{"formula": "α-cristobalite SiO2(101) with 4.9 single silanols per nm²", "case": "surface O atom (bonded to Si, and to Hf of the adsorbate; 0.3 Å below the adsorbate-free surface's top heavy atom) beside the adsorbed product of the step O-Hf(NEt2)3* + NH3 → O-Hf(NH2)(NEt2)2* + HNEt2 (earlier: Hf(NEt2)4 binds at O-H and loses NEt2 as HNEt2), coverage 0.61 per nm²", "xc": "r2SCAN+rVV10", "remark": "the product may have lower forms", "bond length O-Si [Å]": 1.59, "bond length O-Hf (to the adsorbate) [Å]": 1.98}